Simulation summary

| formula | symmetry | case | method | remark | electron work function [eV] |
|---|---|---|---|---|---|
| (11-20) rhombohedral Ca4La surface | R-3m | 3.8 Å film | PBEsol | - | 2.87 |
| (110) L21 ZrNi2In surface | - | 8.8 Å film | MS-PBEl | - | 3.88 |
| (100) monoclinic V10Mn surface | C2/m | 20.6 Å film | OFR2 | - | 3.86 |
| NbPtS2Se2 | Pm | sheet, 2 layers | r²SCAN+D3(BJ) | doubtful | 5.16 |
| (0001) rhombohedral MnNi3 surface | R-3m | 16.2 Å film | PBEsol | - | 5.00 |
| (001) cubic Ta3Ga2N surface | P4132 | 5.2 Å film | HSE06 | - | 3.74 |
| (0001) rhombohedral MgCu2Zn4 surface | R-3m | 12.4 Å film | HSE06 | - | 3.83 |
| (001) orthorhombic ScPtAl surface | Pnma | 3.8 Å film | r²SCAN+SOC | - | 3.16 |
| (110) cubic Rh2NiGe surface | Fm-3m | 4.2 Å film | HSE06 | - | 4.64 |
| (110) orthorhombic CoCuInBi surface | Pmc21 | 9.7 Å film | BEEF-vdW | - | 4.29 |
| (110) orthorhombic Ag2CuAl4 surface | Imm2 | 11.3 Å film | LDA | - | 4.34 |
| Co3Cu | - | (11-20) film, about 7 Å thick ({110} on the underlying cubic axes), with Ag for the outermost Cu | HSE06 | - | 4.33 |